Simulation summary

phosphorus-doped ZnSe (F-43m) with a dopant concentration of 6.9×10²⁰ atoms/cm³ (3.12% of the selenium replaced), neutral dopants in a periodic supercell, undoped r2SCAN lattice parameters, without SOC by HSE06 on r2SCAN geometries (remark: this method missed its lab check) -> increase in the optical gap ΔEg,opt (undoped host, rigid bands, equal hole density) 0.279 eV, optical mass m_opt of the pristine host in the rigid-band approximation (RBA) at equivalent hole doping 0.672 m₀, unscreened ħω_p (undoped host, rigid bands, same hole concentration) 1.19 eV
substitutionally Al-doped w-CdSe (P6₃mc), Al_Cd at 2.78% site fraction of the Cd sublattice, 4.9×10²⁰ cm⁻³, non-SOC calculation, ordered array of charge-neutral dopants, undoped r2SCAN+rVV10 cell parameters by r²SCAN (remark: the same calculation in HSE06 missed its lab check) -> shift of the absorption onset to higher energy on filling the rigid bands of the undoped host with as many electrons 1.240 eV, optical effective mass of the undoped host in the rigid-band approximation at the same electron concentration 0.333 m₀, unscreened plasma energy of the undoped host in the rigid-band approximation at the same electron concentration 1.42 eV
Be-substituted GaSb (F-43m, Ga-site dopant fraction 6.25%, dopant concentration 1.1×10²¹ cm⁻³), non-SOC calculation, ordered array of charge-neutral dopants, undoped r2SCAN+rVV10 cell parameters by r²SCAN (remark: the same calculation in HSE06 missed its lab check) -> increase in the optical gap ΔEg,opt (undoped host, rigid bands, equal hole density) 0.711 eV, optical mass m_opt of the pristine host in the rigid-band approximation (RBA) at equivalent hole doping 0.348 m₀, unscreened ħω_p (undoped host, rigid bands, same hole concentration) 2.09 eV
InN (space group P63mc) doped with 2.0×10²¹ cm⁻³ C (6.25% of the In sublattice), neutral-dopant supercell, cell held at the pristine r2SCAN lattice, mirror-only site symmetry, spin-orbit coupling omitted by TASK on r2SCAN geometries (remark: the same calculation in HSE06 missed its lab check; the host is distorted throughout the cell) -> shift of the absorption onset to higher energy on filling the rigid bands of the undoped host with as many electrons 2.334 eV, optical effective mass of the undoped host in the rigid-band approximation at the same electron concentration 0.525 m₀, unscreened plasma energy of the undoped host in the rigid-band approximation at the same electron concentration 2.30 eV
tin-doped InSb (F-43m) with a dopant concentration of 9.0×10²⁰ atoms/cm³ (6.25% of the indium replaced), non-SOC calculation, ordered array of charge-neutral dopants, undoped r2SCAN+rVV10 cell parameters by HSE06 on r2SCAN geometries (remark: this method missed its lab check; the sampled k-points may miss some valleys) -> upward shift of the absorption onset energy (pristine host, same electron density, uniform neutralising background) 1.192 eV, electron optical mass in the jellium-doped pure host at equal carrier density 0.199 m₀, intraband plasma frequency of the pure host at equal electron doping with a homogeneous neutralizing background 2.50 eV
ZnSe (F-43m) with Br on 3.12% of the Se sites (6.9×10²⁰ cm⁻³), periodic array of neutral dopants, at the undoped r2SCAN lattice, no spin-orbit coupling by HSE06 on r2SCAN geometries (remark: this method missed its lab check) -> shift of the absorption onset to higher energy on filling the rigid bands of the undoped host with as many electrons 1.325 eV, optical effective mass of the undoped host in the rigid-band approximation at the same electron concentration 0.370 m₀, unscreened plasma energy of the undoped host in the rigid-band approximation at the same electron concentration 1.60 eV
sodium-doped CdTe (F-43m) with a dopant concentration of 2.3×10²⁰ atoms/cm³ (1.56% of the cadmium replaced), non-SOC calculation, ordered array of charge-neutral dopants, undoped r2SCAN+rVV10 cell parameters by LAK on r2SCAN geometries (remark: the same calculation in HSE06 missed its lab check) -> upward shift of the absorption onset energy 0.172 eV, m*_opt (holes) 0.639 m₀, bare plasma frequency ωp 0.698 eV
InN (P63mc) with O on 1.39% of the N sites (4.5×10²⁰ cm⁻³), periodic array of neutral dopants, at the undoped r2SCAN lattice, no spin-orbit coupling by r²SCAN (remark: the same calculation in HSE06 missed its lab check) -> shift of the absorption onset to higher energy on filling the rigid bands of the undoped host with as many electrons 1.357 eV, optical effective mass of the undoped host in the rigid-band approximation at the same electron concentration 0.334 m₀, unscreened plasma energy of the undoped host in the rigid-band approximation at the same electron concentration 1.36 eV
substitutionally Ga-doped w-CdS (P6₃mc), Ga_Cd at 1.39% site fraction of the Cd sublattice, 2.8×10²⁰ cm⁻³, non-SOC calculation, ordered array of charge-neutral dopants, undoped r2SCAN+rVV10 cell parameters by r²SCAN (remark: the same calculation in HSE06 missed its lab check) -> shift of the absorption onset to higher energy on filling the rigid bands of the undoped host with as many electrons 0.768 eV, optical effective mass of the undoped host in the rigid-band approximation at the same electron concentration 0.305 m₀, unscreened plasma energy of the undoped host in the rigid-band approximation at the same electron concentration 1.12 eV
F_O-doped MgZnO2 (Pmc21) at 3.12% site fraction, 1.3×10²¹ F/cm³, ordered alloy, periodic array of neutral dopants, site beside 2 Mg and 2 Zn, at the undoped r2SCAN lattice, site symmetry m, no spin-orbit coupling by LAK on r2SCAN geometries (remark: the same calculation in HSE06 missed its lab check; another form is close in energy, and other methods may prefer it) -> shift of the absorption onset to higher energy on filling the rigid bands of the undoped host with as many electrons 1.094 eV, optical effective mass of the undoped host in the rigid-band approximation at the same electron concentration 0.505 m₀, unscreened plasma energy of the undoped host in the rigid-band approximation at the same electron concentration 1.90 eV
InN (space group P63mc) doped with 2.0×10²¹ cm⁻³ S (6.25% of the N sublattice), neutral dopants in a periodic supercell, undoped r2SCAN lattice parameters, without SOC by TASK on r2SCAN geometries (remark: the same calculation in HSE06 missed its lab check) -> shift of the absorption onset to higher energy on filling the rigid bands of the undoped host with as many electrons 2.334 eV, optical effective mass of the undoped host in the rigid-band approximation at the same electron concentration 0.525 m₀, unscreened plasma energy of the undoped host in the rigid-band approximation at the same electron concentration 2.30 eV
ZnTe (F-43m) with Al on 3.12% of the Zn sites (5.6×10²⁰ cm⁻³), periodic array of neutral dopants, at the undoped r2SCAN+rVV10 lattice, no spin-orbit coupling by HSE06 on r2SCAN geometries (remark: this method missed its lab check) -> shift of the absorption onset to higher energy on filling the rigid bands of the undoped host with as many electrons 0.685 eV, optical effective mass of the undoped host in the rigid-band approximation at the same electron concentration 0.246 m₀, unscreened plasma energy of the undoped host in the rigid-band approximation at the same electron concentration 1.76 eV
γ-polytype InSe (R3m) where Cl occupies 3.12% of the Se sites, dopant density 5.3 × 10²⁰ cm⁻³, layered bulk, periodic neutral impurities, site with 3 In neighbors in the layer's upper half (z), cell held at the host r2SCAN+rVV10 lattice, SOC neglected by TASK on r2SCAN+rVV10 geometries (remark: the same calculation in HSE06 missed its lab check; the sampled k-points may miss some valleys) -> upward shift of the absorption onset energy (pristine host, same electron density, uniform neutralising background) 0.813 eV, electron optical mass in the jellium-doped pure host at equal carrier density 0.392 m₀, intraband plasma frequency of the pure host at equal electron doping with a homogeneous neutralizing background 1.37 eV
Na-substituted ZnSe (F-43m, Zn-site dopant fraction 6.25%, dopant concentration 1.4×10²¹ cm⁻³), neutral dopants in a periodic supercell, undoped r2SCAN lattice parameters, without SOC by LAK on r2SCAN geometries (remark: the same calculation in HSE06 missed its lab check) -> increase in the optical gap ΔEg,opt (undoped host, rigid bands, equal hole density) 0.414 eV, optical mass m_opt of the pristine host in the rigid-band approximation (RBA) at equivalent hole doping 0.741 m₀, unscreened ħω_p (undoped host, rigid bands, same hole concentration) 1.60 eV
Br-substituted ZnTe (F-43m, Te-site dopant fraction 6.25%, dopant concentration 1.1×10²¹ cm⁻³), non-SOC calculation, ordered array of charge-neutral dopants, undoped r2SCAN+rVV10 cell parameters by LAK on r2SCAN geometries (remark: the same calculation in HSE06 missed its lab check) -> shift of the absorption onset to higher energy on filling the rigid bands of the undoped host with as many electrons 0.635 eV, optical effective mass of the undoped host in the rigid-band approximation at the same electron concentration 0.290 m₀, unscreened plasma energy of the undoped host in the rigid-band approximation at the same electron concentration 2.30 eV
substitutionally In-doped w-CdSe (P6₃mc), In_Cd at 2.78% site fraction of the Cd sublattice, 4.9×10²⁰ cm⁻³, non-SOC calculation, ordered array of charge-neutral dopants, undoped r2SCAN+rVV10 cell parameters by TASK on r2SCAN geometries (remark: the same calculation in HSE06 missed its lab check) -> shift of the absorption onset to higher energy on filling the rigid bands of the undoped host with as many electrons 1.101 eV, optical effective mass of the undoped host in the rigid-band approximation at the same electron concentration 0.341 m₀, unscreened plasma energy of the undoped host in the rigid-band approximation at the same electron concentration 1.41 eV
ZnO (space group P63mc) doped with 2.6×10²¹ cm⁻³ V (6.25% of the Zn sublattice), neutral dopants in a periodic supercell, undoped r2SCAN lattice parameters, without SOC by TASK on r2SCAN geometries (remark: the same calculation in HSE06 missed its lab check; dopant states pin the Fermi level, so the carrier count is an estimate) -> shift of the absorption onset to higher energy on filling the rigid bands of the undoped host with as many electrons 1.671 eV, optical effective mass of the undoped host in the rigid-band approximation at the same electron concentration 0.519 m₀, unscreened plasma energy of the undoped host in the rigid-band approximation at the same electron concentration 2.28 eV
MgZnO2 (Pmc21) with Mo on 3.12% of the Mg sites (6.6×10²⁰ cm⁻³), ordered alloy, periodic array of neutral dopants, at the undoped r2SCAN lattice, site symmetry 1, no spin-orbit coupling by r²SCAN (remark: the same calculation in HSE06 missed its lab check; another form is close in energy, and other methods may prefer it) -> shift of the absorption onset to higher energy on filling the rigid bands of the undoped host with as many electrons 0.760 eV, optical effective mass of the undoped host in the rigid-band approximation at the same electron concentration 0.439 m₀, unscreened plasma energy of the undoped host in the rigid-band approximation at the same electron concentration 1.44 eV
silicon-doped GaSb (F-43m) with a dopant concentration of 5.5×10²⁰ atoms/cm³ (3.12% of the antimony replaced), non-SOC calculation, ordered array of charge-neutral dopants, undoped r2SCAN+rVV10 cell parameters by LAK on r2SCAN geometries (remark: the same calculation in HSE06 missed its lab check) -> increase in the optical gap ΔEg,opt (undoped host, rigid bands, equal hole density) 0.471 eV, optical mass m_opt of the pristine host in the rigid-band approximation (RBA) at equivalent hole doping 0.325 m₀, unscreened ħω_p (undoped host, rigid bands, same hole concentration) 1.53 eV
Te-substituted GaSb (F-43m, Sb-site dopant fraction 6.25%, dopant concentration 1.1×10²¹ cm⁻³), non-SOC calculation, ordered array of charge-neutral dopants, undoped r2SCAN+rVV10 cell parameters by r²SCAN (remark: the same calculation in HSE06 missed its lab check) -> shift of the absorption onset to higher energy on filling the rigid bands of the undoped host with as many electrons 0.712 eV, optical effective mass of the undoped host in the rigid-band approximation at the same electron concentration 0.204 m₀, unscreened plasma energy of the undoped host in the rigid-band approximation at the same electron concentration 2.72 eV
Zn2SnO4 (P4122) with 12.5% of the Zn sites occupied by Ga (3.1×10²¹ cm⁻³), ordered array of neutral impurities, 6 nearest-neighbor O, pure host's r2SCAN lattice, local symmetry 2, spin-orbit coupling neglected by r²SCAN (remark: the same calculation in HSE06 missed its lab check; another form is close in energy, and other methods may prefer it) -> shift of the absorption onset to higher energy on filling the rigid bands of the undoped host with as many electrons 1.912 eV, optical effective mass of the undoped host in the rigid-band approximation at the same electron concentration 0.591 m₀, unscreened plasma energy of the undoped host in the rigid-band approximation at the same electron concentration 2.68 eV
cubic ZnS (F-43m) with a 1.56% I fraction on the S sublattice (4.0×10²⁰ cm⁻³), neutral dopants in a periodic supercell, undoped r2SCAN lattice parameters, without SOC by TASK on r2SCAN geometries (remark: the same calculation in HSE06 missed its lab check) -> shift of the absorption onset to higher energy on filling the rigid bands of the undoped host with as many electrons 0.703 eV, optical effective mass of the undoped host in the rigid-band approximation at the same electron concentration 0.399 m₀, unscreened plasma energy of the undoped host in the rigid-band approximation at the same electron concentration 1.17 eV
Zn2SnO4 (P4122) with 12.5% of the Zn sites occupied by Ti (3.1×10²¹ cm⁻³), periodically repeated neutral dopants, site with 6 O neighbors, r2SCAN lattice constants of the pristine host, no SOC by r²SCAN (remark: the same calculation in HSE06 missed its lab check) -> shift of the absorption onset to higher energy on filling the rigid bands of the undoped host with as many electrons 1.912 eV, optical effective mass of the undoped host in the rigid-band approximation at the same electron concentration 0.591 m₀, unscreened plasma energy of the undoped host in the rigid-band approximation at the same electron concentration 2.68 eV
InAs (F-43m) with Ca on 3.12% of the In sites (5.6×10²⁰ cm⁻³), periodic array of neutral dopants, at the undoped r2SCAN+rVV10 lattice, no spin-orbit coupling by LAK on r2SCAN geometries (remark: the same calculation in HSE06 missed its lab check) -> increase in the optical gap ΔEg,opt (undoped host, rigid bands, equal hole density) 0.353 eV, optical mass m_opt of the pristine host in the rigid-band approximation (RBA) at equivalent hole doping 0.490 m₀, unscreened ħω_p (undoped host, rigid bands, same hole concentration) 1.25 eV